DFT results

amorphous phase of In-Ga-Zn-O with 2:1:3 cation stoichiometry, O atom (neighbours Zn at 2.00 Å (which has 4 O), In at 2.07 Å (4 O), In at 2.28 Å (6 O), In at 2.37 Å (5 O); 3.18 Å from the defect) at an O vacancy with one H 2.9 Å away (charge 0; as H on metal; the missing O was bonded to 3 In; the metals nearest to the vacant site are In at 2.1 Å, In at 2.5 Å, In at 2.6 Å, Ga at 2.7 Å and Ga at 3.1 Å) / HSE06 on r2SCAN geometries (remark: not checked against measurements; a learned potential made the glass; the structure isn't a minimum in HSE06; it may ionize in a larger cell; this form is never the stable one in HSE06) / isotropic ¹⁷O hyperfine coupling: -78.6 MHz / principal ¹⁷O hyperfine value (smallest in size): -69.5 MHz / principal ¹⁷O hyperfine value (middle in size): -69.7 MHz / principal ¹⁷O hyperfine value (largest in size): -96.4 MHz
InGaZnO4 (amorphous, low density, 4.75 g/cm³), O atom (neighbours Ga at 1.85 Å (which has 4 O), In at 2.20 Å (4 O), In at 2.22 Å (5 O), In at 2.32 Å (4 O); 2.76 Å from the defect) at an O vacancy with one H 3.1 Å away (charge 0; as H on metal; the missing O was bonded to 1 In, 1 Ga and 1 Zn; the metals nearest to the vacant site are In at 1.7 Å, Zn at 2.2 Å, Zn at 3.2 Å, In at 3.4 Å and Ga at 3.4 Å) / r²SCAN (remark: not checked against measurements; a learned potential made the glass; this form is never the stable one in HSE06) / isotropic ¹⁷O hyperfine coupling: -52.2 MHz / principal ¹⁷O hyperfine value (smallest in size): -43.4 MHz / principal ¹⁷O hyperfine value (middle in size): -43.7 MHz / principal ¹⁷O hyperfine value (largest in size): -69.5 MHz
amorphous In-Zn-O with In:Zn = 2:1, O atom (neighbours In at 2.21 Å (which has 4 O), Zn at 2.22 Å (5 O), In at 2.33 Å (6 O), In at 2.33 Å (5 O); 2.26 Å from the defect) at an O vacancy with one H 3.1 Å away (charge 0; as H on metal; the missing O was bonded to 3 In and 1 Zn; the metals nearest to the vacant site are In at 1.8 Å, In at 2.2 Å, In at 2.2 Å, In at 3.4 Å and In at 3.5 Å) / LAK on r2SCAN geometries (remark: not checked against measurements; a learned potential made the glass; the structure isn't a minimum in HSE06; this form is never the stable one in HSE06) / isotropic ¹⁷O hyperfine coupling: -55.2 MHz / principal ¹⁷O hyperfine value (smallest in size): -42.7 MHz / principal ¹⁷O hyperfine value (middle in size): -43.0 MHz / principal ¹⁷O hyperfine value (largest in size): -79.9 MHz
amorphous Ga-Zn-O with Ga:Zn = 1:2, O atom (neighbours Ga at 1.83 Å (which has 3 O), Ga at 1.91 Å (5 O), Zn at 1.98 Å (4 O); 2.83 Å from the defect) at an O vacancy (charge +1; the missing O was bonded to 3 Ga and 1 Zn; nearest metals Ga at 1.7 Å, Ga at 1.9 Å, Ga at 2.3 Å, Zn at 2.4 Å and Ga at 3.1 Å) / r²SCAN (remark: not checked against measurements; a learned potential made the glass; this form is never the stable one in HSE06) / isotropic ¹⁷O hyperfine coupling: -45.3 MHz / principal ¹⁷O hyperfine value (smallest in size): -35.2 MHz / principal ¹⁷O hyperfine value (middle in size): -35.7 MHz / principal ¹⁷O hyperfine value (largest in size): -65.0 MHz
amorphous In-Ga-O with In:Ga = 1:1, O atom (neighbours Ga at 1.83 Å (which has 3 O), In at 2.10 Å (6 O), In at 2.45 Å (6 O); 2.99 Å from the defect) at an O vacancy (charge +1; the missing O was bonded to 1 In and 2 Ga; nearest metals Ga at 1.6 Å, In at 2.1 Å, Ga at 2.8 Å, In at 3.4 Å and Ga at 3.5 Å) / HSE06 on r2SCAN geometries (remark: not checked against measurements; a learned potential made the glass) / isotropic ¹⁷O hyperfine coupling: -30.2 MHz / principal ¹⁷O hyperfine value (smallest in size): -14.2 MHz / principal ¹⁷O hyperfine value (middle in size): -15.1 MHz / principal ¹⁷O hyperfine value (largest in size): -61.4 MHz
amorphous phase of In-Ga-Zn-O with 1:3:6 cation stoichiometry, O atom (neighbours Zn at 1.85 Å (which has 3 O), Zn at 1.98 Å (5 O), In at 2.17 Å (4 O); 2.78 Å from the defect) at an O vacancy holding one H (charge 0; as H on metal; the missing O was bonded to 1 In, 1 Ga and 2 Zn; nearest metals Ga at 1.9 Å, Zn at 2.0 Å, Zn at 2.3 Å, In at 2.8 Å and Ga at 3.6 Å) / r²SCAN (remark: not checked against measurements; a learned potential made the glass; it may ionize in a larger cell; this form is never the stable one in HSE06) / isotropic ¹⁷O hyperfine coupling: -71.3 MHz / principal ¹⁷O hyperfine value (smallest in size): -61.0 MHz / principal ¹⁷O hyperfine value (middle in size): -61.3 MHz / principal ¹⁷O hyperfine value (largest in size): -91.5 MHz